Simulation summary

| crystal | case | method | remark | mean polar displacement Δ_Ti along a [Å] | b component of the average Ti polar displacement [Å] | mean Ti polar displacement ⟨uc⟩ [Å] |
|---|---|---|---|---|---|---|
| perovskite SrTiO3 with 1 La for Sr and 1 Al for Ti in 4 formula units | lowest arrangement found, (111) film at +2% biaxial strain, space group P1, pseudocubic axes a ≤ b ≤ c | DFT (LDA) | not checked against measurements; functionals disagree on how polar it is; for one orientation of the dopants; omits the quantum motion that keeps real SrTiO3 non-polar; includes local shifts around the defects | 0.001 | 0.020 | 0.005 |